## Ti2CuH3 [I4/mmm, #139]
DFT-r2SCAN results
remark: the magnetic order is undecided
largest atomic moment: 0.34 μB
magnetisation: 0.00 T
size of the spin polarisation at Fermi level: 0.0 %
lead of parallel spins over the best other order: -3 meV per magnetic atom

## NaCrSnS4 [Pm]
DFT-r2SCAN results
largest atomic moment: 2.77 μB
magnetisation: 0.00 T
lead of parallel spins over the best other order: -20 meV per magnetic atom